With scalar-relativistic r2SCAN, we obtain for the isolated neutral Te–La diatomic system (lowest-energy state found, separate α and β spatial orbitals) (remark: spin-contaminated, so the true ground state's may differ) a number of unpaired electrons (n_α − n_β) at r = 0.9 Å of 3.
Calculations on the isolated neutral Al–Zn diatomic system (lowest-energy state found, separate α and β spatial orbitals) with scalar-relativistic LDA (remark: unlike r2SCAN's) yield a number of unpaired electrons (n_α − n_β) at r = 1.5 Å of 1.
Calculations on the isolated neutral Pd–W diatomic system (lowest-energy state found, separate α and β spatial orbitals) with scalar-relativistic r2SCAN yield a number of unpaired electrons (n_α − n_β) at r = 1.5 Å of 2, a number of unpaired electrons (n_α − n_β) at r = 1.6 Å of 4, a number of unpaired electrons (n_α − n_β) at r = 1.8 Å of 4, a number of unpaired electrons (n_α − n_β) at r = 2 Å of 4 and a number of unpaired electrons (n_α − n_β) at r = 2.2 Å of 4.
With scalar-relativistic r2SCAN, we obtain for an isolated pair of neutral Al and Xe atoms (lowest electronic state found, spin-unrestricted) a number of unpaired electrons (n_α − n_β) at r = 3.25 Å of 1 and a number of unpaired electrons (n_α − n_β) at r = 3.5 Å of 1.
Calculations on the isolated neutral Ni–Hf diatomic system (lowest-energy state found, separate α and β spatial orbitals) with scalar-relativistic r2SCAN yield a number of unpaired electrons (n_α − n_β) at r = 0.7 Å of 4, a number of unpaired electrons (n_α − n_β) at r = 0.8 Å of 2, a number of unpaired electrons (n_α − n_β) at r = 0.9 Å of 2, a number of unpaired electrons (n_α − n_β) at r = 1 Å of 2, a number of unpaired electrons (n_α − n_β) at r = 1.4 Å of 2 and a number of unpaired electrons (n_α − n_β) at r = 1.5 Å of 2.
With scalar-relativistic r2SCAN, we obtain for the isolated neutral N–Tl diatomic system (lowest-energy state found, separate α and β spatial orbitals) a number of unpaired electrons (n_α − n_β) at r = 1.8 Å of 2 and a number of unpaired electrons (n_α − n_β) at r = 2 Å of 2.
With scalar-relativistic r2SCAN, we obtain for the isolated neutral Rb–Ag diatomic system (lowest-energy state found, separate α and β spatial orbitals) (remark: spin-contaminated, so the true ground state's may differ) a number of unpaired electrons (n_α − n_β) at r = 0.35 Å of 0.00.
Calculations on the isolated neutral Co–In diatomic system (lowest-energy state found, separate α and β spatial orbitals) with scalar-relativistic PBE0 (remark: unlike r2SCAN's) yield a number of unpaired electrons (n_α − n_β) at r = 0.3 Å of 2 and a number of unpaired electrons (n_α − n_β) at r = 1.2 Å of 2.
Calculations on the isolated neutral As–Rh diatomic system (lowest-energy state found, separate α and β spatial orbitals) with scalar-relativistic LDA (remark: unlike r2SCAN's) yield a number of unpaired electrons (n_α − n_β) at r = 1.2 Å of 0.00.
Calculations on an isolated pair of neutral Sn and Hf atoms (lowest electronic state found, spin-unrestricted) with scalar-relativistic r2SCAN yield a number of unpaired electrons (n_α − n_β) at r = 1.5 Å of 2, a number of unpaired electrons (n_α − n_β) at r = 2 Å of 0.00, a number of unpaired electrons (n_α − n_β) at r = 2.2 Å of 0.00 and a number of unpaired electrons (n_α − n_β) at r = 2.4 Å of 0.00.
Calculations on the Xe + Xe system (two neutral atoms in free space) (lowest-energy state found, separate α and β spatial orbitals) with scalar-relativistic r2SCAN (remark: spin-contaminated, so the true ground state's may differ) yield a number of unpaired electrons (n_α − n_β) at r = 0.6 Å of 2.
Calculations on the isolated neutral C–Ru diatomic system (lowest-energy state found, separate α and β spatial orbitals) with scalar-relativistic CCSD(T) (remark: unlike r2SCAN's) yield a number of unpaired electrons (n_α − n_β) at r = 0.15 Å of 0.00.
Calculations on the isolated neutral Li–Co diatomic system (lowest-energy state found, separate α and β spatial orbitals) with scalar-relativistic r2SCAN yield a number of unpaired electrons (n_α − n_β) at r = 1.3 Å of 2, a number of unpaired electrons (n_α − n_β) at r = 1.4 Å of 2, a number of unpaired electrons (n_α − n_β) at r = 1.5 Å of 2, a number of unpaired electrons (n_α − n_β) at r = 1.6 Å of 2, a number of unpaired electrons (n_α − n_β) at r = 1.8 Å of 2 and a number of unpaired electrons (n_α − n_β) at r = 2 Å of 2.
Calculations on the isolated neutral Na–Nb diatomic system (lowest-energy state found, separate α and β spatial orbitals) with scalar-relativistic LDA (remark: unlike r2SCAN's) yield a number of unpaired electrons (n_α − n_β) at r = 0.2 Å of 0.00, a number of unpaired electrons (n_α − n_β) at r = 1.1 Å of 0.00, a number of unpaired electrons (n_α − n_β) at r = 2 Å of 4, a number of unpaired electrons (n_α − n_β) at r = 2.2 Å of 4 and a number of unpaired electrons (n_α − n_β) at r = 2.4 Å of 4.
With scalar-relativistic Hartree-Fock, we obtain for an isolated pair of neutral In and Cs atoms (lowest electronic state found, spin-unrestricted) (remark: unlike r2SCAN's) a number of unpaired electrons (n_α − n_β) at r = 0.6 Å of 2 and a number of unpaired electrons (n_α − n_β) at r = 0.7 Å of 4.
With scalar-relativistic r2SCAN, we obtain for the isolated neutral Al–Si diatomic system (lowest-energy state found, separate α and β spatial orbitals) a number of unpaired electrons (n_α − n_β) at r = 0.5 Å of 1, a number of unpaired electrons (n_α − n_β) at r = 0.6 Å of 1, a number of unpaired electrons (n_α − n_β) at r = 0.7 Å of 1, a number of unpaired electrons (n_α − n_β) at r = 0.8 Å of 1, a number of unpaired electrons (n_α − n_β) at r = 0.9 Å of 1 and a number of unpaired electrons (n_α − n_β) at r = 1 Å of 1.
With scalar-relativistic r2SCAN, we obtain for the isolated neutral Zn–Br diatomic system (lowest-energy state found, separate α and β spatial orbitals) a number of unpaired electrons (n_α − n_β) at r = 2 Å of 1 and a number of unpaired electrons (n_α − n_β) at r = 2.2 Å of 1.
With scalar-relativistic r2SCAN, we obtain for the Tl + Tl system (two neutral atoms in free space) (lowest-energy state found, separate α and β spatial orbitals) a number of unpaired electrons (n_α − n_β) at r = 1.8 Å of 2, a number of unpaired electrons (n_α − n_β) at r = 2 Å of 2, a number of unpaired electrons (n_α − n_β) at r = 2.2 Å of 2, a number of unpaired electrons (n_α − n_β) at r = 2.4 Å of 2 and a number of unpaired electrons (n_α − n_β) at r = 2.6 Å of 2.
With scalar-relativistic r2SCAN, we obtain for the isolated neutral Ar–Sb diatomic system (lowest-energy state found, separate α and β spatial orbitals) a number of unpaired electrons (n_α − n_β) at r = 2 Å of 1, a number of unpaired electrons (n_α − n_β) at r = 2.2 Å of 1, a number of unpaired electrons (n_α − n_β) at r = 2.4 Å of 1, a number of unpaired electrons (n_α − n_β) at r = 2.6 Å of 3, a number of unpaired electrons (n_α − n_β) at r = 2.8 Å of 3 and a number of unpaired electrons (n_α − n_β) at r = 3 Å of 3.
With scalar-relativistic r2SCAN, we obtain for the isolated neutral He–Fe diatomic system (lowest-energy state found, separate α and β spatial orbitals) a number of unpaired electrons (n_α − n_β) at r = 0.6 Å of 2, a number of unpaired electrons (n_α − n_β) at r = 0.8 Å of 2, a number of unpaired electrons (n_α − n_β) at r = 0.9 Å of 2, a number of unpaired electrons (n_α − n_β) at r = 1 Å of 2, a number of unpaired electrons (n_α − n_β) at r = 1.3 Å of 4 and a number of unpaired electrons (n_α − n_β) at r = 1.4 Å of 4.
With scalar-relativistic ωB97M-V, we obtain for the isolated neutral Sr–Cd diatomic system (lowest-energy state found, separate α and β spatial orbitals) (remark: unlike r2SCAN's) a number of unpaired electrons (n_α − n_β) at r = 2.4 Å of 0.00 and a number of unpaired electrons (n_α − n_β) at r = 2.6 Å of 0.00.
Calculations on the isolated neutral V–Hf diatomic system (lowest-energy state found, separate α and β spatial orbitals) with scalar-relativistic MP2 (remark: less sure, as one determinant describes the pair poorly; unlike r2SCAN's) yield a number of unpaired electrons (n_α − n_β) at r = 1.6 Å of 1.
With scalar-relativistic ωB97M-V, we obtain for the isolated neutral Na–Ca diatomic system (lowest-energy state found, separate α and β spatial orbitals) (remark: unlike r2SCAN's) a number of unpaired electrons (n_α − n_β) at r = 0.45 Å of 3 and a number of unpaired electrons (n_α − n_β) at r = 0.7 Å of 1.
Calculations on the isolated neutral Ni–Mo diatomic system (lowest-energy state found, separate α and β spatial orbitals) with scalar-relativistic MP2 (remark: less sure, as one determinant describes the pair poorly; unlike r2SCAN's) yield a number of unpaired electrons (n_α − n_β) at r = 1.3 Å of 2, a number of unpaired electrons (n_α − n_β) at r = 1.6 Å of 2 and a number of unpaired electrons (n_α − n_β) at r = 2 Å of 6.